According to DFT-PBEsol, Mg₂Zn₂S₃Se in R3m, no. 160 has an E_onset (α = 10 μm⁻¹) of 3.552 eV, a R at 589 nm of 19.95 %, a real part of the complex refractive index at 589 nm of 2.611, an optical constant k at λ = 589 nm of 0.077, a real part of the complex refractive index at 193 nm of 2.382 and an optical constant k at λ = 193 nm of 1.754.

At the r2SCAN+rVV10 level, Sb₂STe₂ in P2/m, no. 10 (+2% [010] uniaxial strain, lateral dimensions fixed) shows an E_onset (α = 10 μm⁻¹) of 0.960 eV, a R at 589 nm of 62.60 %, a real part of the complex refractive index at 589 nm of 5.141, an optical constant k at λ = 589 nm of 4.156, a real part of the complex refractive index at 193 nm of 0.991 and an optical constant k at λ = 193 nm of 1.427.